Simulation summary

orthorhombic Ti3Mo3B4 (space group Amm2, #38), (111) slab; DFT (r2SCAN); E_surf: 3.36 J m⁻²
tetragonal LiAlCl4 (space group P-42c, #112), (110) slab; DFT (r2SCAN); E_surf: 0.15 J m⁻²